DFT results

hybrid DFT (HSE06) gives FeLi3O6 (P6_322) a volume of 9.7 Å3/atom.
r2SCAN+U gives ZnSc2CrO6 (R3) an enthalpy of formation of -2.85 eV atom⁻¹.
DFT (r2SCAN) predicts that the (111) surface plane of Be2Mn (Fd-3m) has a surface energy σ of 2.48 J m⁻².
DFT (r2SCAN) predicts that Ca4HfAs4 (P-1) has a volume of 26.0 Å3/atom.
diffusion Monte Carlo on cohesion (with LDA's fixed nodes, against r2SCAN) gives tetragonal BaCN2 a ΔE_coh (DMC − DFT) of -0.06 eV atom⁻¹.
DFT (r2SCAN) predicts that Cd2Cu2O5 (Pna2_1) has a net spin moment of 0.00 μ_B/atom.
DFT (r2SCAN) gives GeHf3Pd4 (Im-3m) a density of 12.25 g/cm³, a cohesive energy of the solid of 5.37 eV atom⁻¹ and a DOS(E_F) of 0.851 per eV per atom.
r2SCAN+rVV10 gives the (31-1) surface plane of Bi2Mg10Te7 (C2) a surface energy σ of 0.52 J m⁻².